1. TaOBr3 (C2/m): r2SCAN+rVV10 calculated Eg^dir (with SOC) 2.53 eV
2. In3Al (P4/mmm, tetragonal): r²SCAN average QTAIM charge of In -0.05 e, average QTAIM charge of Al 0.15 e
3. CuGaSnSe4 (I-4, tetragonal): r2SCAN+rVV10 shifted to the HSE06 gap calculated energy difference ΔE (absorption onset minus band gap) 0.03 eV, direct optical absorption onset E_onset at 10 μm⁻¹ 2.15 eV, α at 589 nm (direct transitions only) 8.9 per μm, ideal solar cell efficiency η (thickness L = 0.5 μm, direct absorption) 31.8 %
4. BaAl2(CO3)2(OH)4·3H2O (P-1, triclinic): r2SCAN+rVV10 average Bader volume of Ba 23.9 Å³, average Bader volume of Al 3.1 Å³, average Bader volume of H 1.7 Å³, average Bader volume of C 3.0 Å³, average Bader volume of O 14.8 Å³
5. Sc4BBr5 (C2/m, monoclinic): r²SCAN light transmittance τv of a 10 nm layer 63 %, bandwidth of hyperbolic dispersion 0.53 eV, avg. Im ε_inter for λ from 800 to 2500 nm 1.4
6. MgV2Br6 (C2/m): r2SCAN+U+rVV10 V 3d orbital occupancy per atom 3.7, occupied V 3d band centre relative to the VBM -0.86 eV, Br 4p orbital occupancy per atom 5.5, occupied Br 4p band centre relative to the VBM -3.19 eV
7. Li2AgCrF8 (Cmmm, orthorhombic): r2SCAN+U shortest Cr–F distance 1.79 Å, shortest Li–F distance 1.98 Å, shortest Ag–F distance 2.02 Å
8. stannite Cu2FeSnS4: r²SCAN in-plane (ab) hole effective mass 1.0 m₀
9. YCl3 (C2/m, monoclinic): r2SCAN+rVV10 shifted to the HSE06 gap refractive index n for 589 nm light polarised normal to (001) 1.73, index of refraction for a-polarized light (589 nm) 1.76, index of refraction for b-polarized light (589 nm) 1.77
10. Sr2CrSbO6 (C2/m, monoclinic): r2SCAN+U hole effective mass at 5° from the normal to the bc plane 2.2 m₀, valence-band hole effective mass at an angle of 5° to c 4.5 m₀, hole effective mass along b 4.5 m₀
11. La3AuIn3 (C2/m, monoclinic): r²SCAN In 5s orbital occupancy per atom 1.2, EF-referenced center of mass of the occupied In 5s partial DOS -5.38 eV, In 5p orbital occupancy per atom 2.3, EF-referenced center of mass of the occupied In 5p partial DOS -1.56 eV
12. VN3S2Cl2 (P-1, triclinic): r2SCAN+rVV10 shifted to the HSE06 gap refractive index n (λ → ∞) 2.37, high-frequency dielectric constant 5.64, refractive index at a wavelength of 589 nm 2.51, Δn (long-wavelength limit) 0.590, refractive-index anisotropy at 589 nm 0.979, direct optical absorption onset E_onset at 1 μm⁻¹ 1.81 eV